Simulation summary

Formula & Symmetry & System & Method & Remark & Result \\
\hline
diamond cubic elemental silicon & - & O$_{i}$–S$_{Si}$ complex, charge +1, C1 symmetry, local vibrational mode: the highest of 2, an asymmetric Si-O-Si stretch & HSE06 at r2SCAN's lattice & - & harmonic wavenumber for a supercell of 64 lattice sites with single-k-point sampling 1128 cm-1 \\
Ir(111), with a quarter layer of O in fcc hollows (2×2) & - & band of the antisymmetric Ir-O stretch of O bonded to three Ir (8 modes per cell), 1.0 nm² cell & rev-vdW-DF2 & - & ⟨d⟩ of the stretching bonds 2.052 Å \\
dehydrated amorphous SiO$_{2}$ with strained, exposed Si sites and 1.4 free OH/nm² & - & surface O atom (bonded to O and Si; 0.7 Å below the adsorbate-free surface's top heavy atom; one of 2 alike) beside reacted F2 (split into 2 × F (on Si)), adsorbed at an areal density of 0.69/nm² & r2SCAN on r2SCAN+rVV10 geometries & one small patch, and a learned potential made the glass; the surface is metastable, as it has a lower form; other products may be lower & atoms-in-molecules (AIM) charge on O in the ground state -0.80 e \\
CO$_{2}$* → CO* + O* on Al/Ni-terminated NiAl(110) & - & - & r2SCAN+rVV10//rev-vdW-DF2 & not checked against measurements & reaction energy E$_{rxn}$, non-interacting separate adsorbates -0.66 eV \\
a-InZnO (In:Zn = 1:3) & - & O atom (bonded to 1 In and 3 Zn; 3.13 Å from the defect) at an O vacancy (charge 0; the missing O was bonded to 2 In and 2 Zn; nearest metals Zn at 1.6 Å, Zn at 1.8 Å, In at 1.9 Å, In at 2.8 Å and Zn at 2.9 Å) & LAK on r2SCAN geometries & such values missed their lab check; a learned potential made the glass & ¹⁷O quadrupolar coupling constant C_Q 3.43 MHz \\
InGaZnO$_{4}$ (amorphous, low density, 5.53 g/cm³) & - & Ga atom (bonded to 4 O; 3.93 Å from the defect) at an O vacancy holding one H (charge -1; as H on metal; the missing O was bonded to 3 In and 1 Ga; nearest metals Zn at 1.4 Å, In at 1.8 Å, In at 2.3 Å, Ga at 3.0 Å and Ga at 3.5 Å) & r2SCAN & not checked against measurements; a learned potential made the glass; metals trap two of the electrons, and in HSE06 such forms are almost never as stable as charge +1; includes a lasting rearrangement of the glass; without the cell's charged background, about 0.2 eV higher per unit of positive charge; with the core hole its sign may differ & initial-state Ga 1s core-level binding energy shift relative to the Ga average in the defect-free film -0.03 eV; initial-state chemical shift of the Ga 1s XPS binding energy from the same atom's defect-free value -0.34 eV \\
bare Co(0001) & - & O atom (bonded to 3 Co of the surface) of the adsorbed product of the step MoO2Cl2 → MoOCl2* + O*, coverage 1.19 per nm² & RPBE ΔSCF on r2SCAN+rVV10 geometries & its lab check passed, but had no case like this; the product may have lower forms & O 1s BE (vs. E$_{F}$, one-point calibration to experiment) 529.48 eV \\
model native CuO_x surface (Cu$_{2}$O(100), 5.6 bridge-bonded OH per nm²) relative to an amorphous SiO$_{2}$ surface (4.1 OH per nm²) & - & initial uptake of tricarbonyl(trimethylenemethane)ruthenium after the inhibitor butylphosphonic acid (100 Pa; a full layer wherever it stays), partial pressure of the precursor: 10 Pa & transition-state theory on HSE06-D3(BJ)//r2SCAN+rVV10 (no better than guessing on published processes) & r2SCAN+rVV10 missed its lab check on sticking probabilities; first steps on ideal surfaces, not a film's selectivity; one patch of a glass that a learned potential made; the reference surface relaxed to a lower form; the slab has a lower form; this approach missed its lab check on selectivity; uptake on SiO2 may be too high; uptake on oxidised Cu may be too low & log10 of the uptake rate on oxidised Cu over that on SiO$_{2}$ at 150 °C -67.6; log10 of the uptake rate on oxidised Cu over that on SiO$_{2}$ at 250 °C -54.5; log10 of the uptake rate on oxidised Cu over that on SiO$_{2}$ at 350 °C -45.6 \\
hexagonal La2O3 & P-3m1 & vacancy of O, on the O site with 4 La neighbours at a mean 2.39 Å, net spin 0 μB at charge +2 and 1 μB at charge +1, in a metastable form at charge +1 & HISS & - & configuration coordinate displacement ΔQ for the +2/+1 transition 3.67 amu^½ Å; maximum ionic displacement between the +2 and +1 charge states 0.20 Å \\
reaction [MoO$_{2}$F$_{2}$(OH)(H$_{2}$O)]⁻ + HF ⇌ [MoO$_{2}$F$_{3}$(H$_{2}$O)]⁻ + H$_{2}$O in aqueous solution & - & - & r2SCAN-D4/SMD//B3LYP-D4 with 12 explicit outer waters & not checked against measurements, and ωB97M-V/SMD's mean absolute error on binding constants is 1.8 log units & log_10 K (25 °C) 4.9 \\
NH$_{3}$ binding to [Ga(NH$_{3}$)$_{5}$(H$_{2}$O)]³⁺ in water (giving [Ga(NH$_{3}$)$_{6}$]³⁺ + H$_{2}$O) & - & - & PBE0-D3(BJ)/SMD//B3LYP-D4 with 12 explicit outer waters & the same calculation in ωB97M-V/SMD missed its lab check; the method's mean absolute error on like measurements is 2.2 log units & log10 of the association constant at 25 °C 2.2 \\
third transition state in the aqueous cleavage of the Si-O bond of Si(OSiH3)2(NH2)-OSiH3 (a cluster model of silicon oxynitride) by HF2⁻ & - & 3 further explicit waters, etchant at 1 mol/L, associative path; at this point: Si-O breaks & B3LYP-D4/C-PCM & - & length of the Si–O bond to the leaving group 2.873 Å; magnitude of the imaginary wavenumber 86 cm-1 \\
tetragonal niobium monophosphide & I4$_{1}$md & freestanding nanowire (growth direction [100], diameter 0.61 nm), 6 atoms per unit cell, composition Nb$_{3}$P$_{3}$ & PBEsol on rescaled r2SCAN geometries & this method missed its lab check on elements' work functions & work function 4.23 eV \\
amorphous HfO$_{2}$ surface bearing 6.7 OH groups per nm² & - & reaction Si(nPr)(OMe)3 → Si(nPr)(OMe)2* + OMe* (with further changes of bonds; Si(nPr)(OMe)3 = trimethoxy(propyl)silane), surface cell area 1.19 nm² & r2SCAN+rVV10 & this method missed its lab check on barriers; a lower path may exist; one patch of a glass that a learned potential made & activation energy E$_{a}$ referenced to the adsorbed state 0.85 eV; transition-state energy relative to the separated reactants -0.69 eV \\
clean Ge/Si(001)-(2×1) surface with three Ge layers on top & - & reaction Ge2H6(g) → GeH3* + GeH3* (dissociative adsorption; the two halves go to facing atoms of two dimer rows) at whichever two nearby dimer atoms give the lowest path (bare Ge and bare Ge), 2.36 nm² supercell & rev-vdW-DF2//r2SCAN+rVV10 & not checked against measurements & adsorption energy prior to reaction, negative for binding -0.51 eV; reaction energy from separated reactants to product -1.13 eV; product energy referenced to the separated reactants, at the energetically preferred site found -1.58 eV \\
wurtzite aluminium nitride & - & Ti$_{Al}$ defect, q = +1, w/o free-carrier scattering, directional avg. & PBEsol (partly with r2SCAN force constants) + T-matrix and Boltzmann transport & the same calculation in r2SCAN missed its lab check on dopants that give free carriers; the defect's scattering is probably a little low & defect concentration n$_{d}$ that lowers κ$_{L}$ by 10% at 300 K 1.8e+19 cm^-3; defect concentration n$_{d}$ that lowers κ$_{L}$ by 50% at 300 K 2.6e+20 cm^-3 \\
bare AlN(10$\bar{1}$0) surface & - & reaction Si (adatom) + Al (top layer) → Si (top layer) + Al (adatom) (an adatom's exchange into the top layer), 1.23 nm² supercell & transition-state theory on r2SCAN+rVV10 & not checked against measurements & log10 of the rate constant in s⁻¹ at 1100 °C 6.8; log10 of the rate constant in s⁻¹ at 1350 °C 7.7; log10 of the rate constant in s⁻¹ at 1600 °C 8.3 \\
polar orthorhombic (Pca21) Hf0.5Zr0.5O2 with Gd on 3.12% of the cation sites, Sc on 3.12% of the cation sites and compensating vacancies on 1.56% of the O sites & - & stress-free, one quasi-random Hf15Zr15GdScO63 cell & r2SCAN+rVV10 & - & effective coordination of Gd atoms 6.2; average bond length of Gd 2.291 Å; effective coordination of Hf atoms 6.7; average bond length of Hf 2.129 Å; effective coordination of Zr atoms 6.6; average bond length of Zr 2.143 Å \\
aqueous cleavage of the Si-O bond of Si(OH)2F-OSi(OH)3 (a cluster model of SiO2) by water (helped by NH4⁺) & - & plus 3 explicit H2O, etchant conc. 1 M, proceeding associatively & LC-ωPBE-D3(BJ)/SMD//B3LYP-D4 & this method missed its lab check & Int3 adduct free energy vs. free reactants (25 °C) 57.2 kJ mol⁻¹; relative free energy of the product complex (PC) at 25 °C, with the sum of the isolated reactants set to zero 32.2 kJ mol⁻¹ \\
amorphous oxide with a metal composition of In:Ga:Zn = 4:1:1 & - & O atom (bonded to 3 In and 1 Zn; 3.87 Å from the defect) at interstitial H (charge -1; as H on metal; nearest metals In at 1.8 Å, In at 2.0 Å, In at 2.4 Å, In at 3.2 Å and In at 3.6 Å) & r2SCAN & such values missed their lab check; a learned potential made the glass; the structure isn't a minimum in HSE06; usually not the lowest form at this charge; includes a lasting rearrangement of the glass & ¹⁷O quadrupolar coupling constant C_Q 2.33 MHz; asymmetry η$_{Q}$ of the quadrupole coupling tensor 0.56 \\
ZB indium monophosphide & - & Ru$_{i}$ migration, path: the lowest for long-range travel, charge 0 & r2SCAN & a rival form or path lies close; this method missed its lab check & volume of migration, defined as +∂E$_{m}$/∂p 2.0 Å³; rate of change of the diffusion barrier with equibiaxial tensile strain in the (001) plane, lowest value over orientations -17 meV/%; biaxial strain sensitivity of the activation energy for migration, (001) plane, tension positive, signed maximum over orientations 10 meV/%; (∂E$_{m}$/∂ε)_min over orientations, uniaxial stress along [110], tension positive -31 meV/%; upper limit over orientations of the slope of hopping barrier versus tensile strain, uniaxial loading along [110] 15 meV/% \\
the reaction chd* → cyclo[CH2CHCHCHCHCH]* + H* on N/Ti-terminated TiN(100) & - & chd: 1,3-cyclohexadiene & optB88-vdW//rev-vdW-DF2 & the same calculation in rev-vdW-DF2 missed its lab check & intrinsic activation energy of the surface step, from the adsorbed reactant 1.11 eV; apparent activation energy relative to the gas-phase reactant 0.18 eV \\
surface reaction SiCl$_{3}$_ads → SiCl$_{2}$_ads + Cl_ads on single-crystal Ru(0001) & - & - & rev-vdW-DF2 & - & TS Si···Cl distance (bond cleavage) 2.55 Å; magnitude of the TS imaginary frequency with the slab atoms held fixed 112 cm-1; Bader charge on the adsorbate in the transition state (net) -0.20 e; zero-point energy contribution to the forward activation barrier -0.02 eV \\
electron-attachment-induced cleavage of vapor-phase WF(NH$_{2}$) into neutral W(NH$_{2}$) and the atomic fluorine anion & - & - & r2SCAN-D4//ωB97X-D3(BJ) & not checked against measurements; a ground state's spin is unsure & E$_{th}$ (thermochemical, 0 K) 2.83 eV \\
the gas-phase dissociative ionization e⁻ + InBrI → InBr + I⁺ + 2 e⁻ & - & - & PBE0-D3(BJ)//ωB97X-D3(BJ) & not checked against measurements & E$_{th}$ (thermochemical, 0 K) 11.38 eV \\
amorphous oxide with a metal composition of In:Ga:Zn = 1:1:2 & - & O atom (bonded to 2 In and 2 Zn; 3.17 Å from the defect) at an O vacancy (charge 0; the missing O was bonded to 2 In and 2 Zn; nearest metals Zn at 1.7 Å, In at 1.8 Å, In at 2.5 Å, Zn at 2.6 Å and Zn at 3.5 Å) & r2SCAN & not checked against measurements; a learned potential made the glass; with the core hole its sign may differ & initial-state O 1s core-level binding energy shift relative to the O average in the defect-free film 0.16 eV; initial-state chemical shift of the O 1s XPS binding energy from the same atom's defect-free value -0.04 eV \\
strontium-doped HfO$_{2}$ in the polar Pca2_1 phase, Sr on 3.12% of cation sites with compensating V_O on 1.56% of O sites & - & (111) layer, +3% biaxial strain, one quasi-random Hf$_{31}$SrO$_{63}$ structure, lowest polarization-inversion path found with no constraint on the path, 32 formula units & HSE06 on r2SCAN+rVV10 geometries & - & theoretical bandgap energy (at the transition state) 5.64 eV \\
the Σ75 (7-51)[11-2] symmetric tilt grain boundary in diamond-cubic Ge & - & - & HSE06 & not checked against measurements & work of separation into two free surfaces 2.00 J m-2 \\
gas-phase dissociation ZnMe(O2CH) → Zn(O2CH) + CH3 & - & - & B2GP-PLYP-D3(BJ)//ωB97X-D3(BJ) & not checked against measurements & BDE at 0 K 3.06 eV \\
CH3NH2 adsorbed on Co/Si-terminated CoSi(100) & - & - & rev-vdW-DF2 & this method missed its lab check & adsorption energy ΔE$_{ads}$ (exothermic negative) -1.45 eV; energy of formation from CH$_{4}$(g), NH$_{3}$(g) and H$_{2}$(g) -0.41 eV \\
perovskite SrTiO3 with 1 Zn for Ti and 2 La for Sr in 8 formula units & - & lowest arrangement found, stress-free, space group P1 & HSE06 on r2SCAN+rVV10 geometries & not checked against measurements & theoretical bandgap energy 3.23 eV \\
tetragonal Ru$_{2}$Al$_{3}$ & I4/mmm & Al$_{Ru}$ defect & r2SCAN & - & relaxation volume V$_{rel}$ calculated with a supercell of 125 lattice sites 4.1 Å³ \\